Compound & Symmetry & Method & Result \\
\hline
tetragonal Bi$_{2}$LaO$_{4}$Br & P4/mmm & WC & computed E$_{g}$ (direct) 1.255 eV \\
tetragonal ZnAg$_{2}$Au & P4/mmm & DFT (PBEsol) & K$_{0}$ 130 GPa \\